Simulation summary

- hexagonal La2O3 (P-3m1), Y-O pair (Y(La)–O(i)), 0 charge state, on the 6-fold coordinated O site (O–La = 2.73 Å): r2SCAN (remark: such values missed their lab check, which had only other elements) La 3d ΔBE (initial state, defective minus perfect crystal, 2-atom average at 3.1 Å from the defect center) -0.02 eV, initial-state ΔBE(La 3d) vs. defect-free crystal (single atom at r = 3.4 Å from defect center) 0.04 eV, initial-state ΔBE(La 3d) vs. defect-free crystal (single atom at r = 3.6 Å from defect center) -0.12 eV, initial-state ΔBE(La 3d) vs. defect-free crystal (single atom at r = 4.6 Å from defect center) -0.12 eV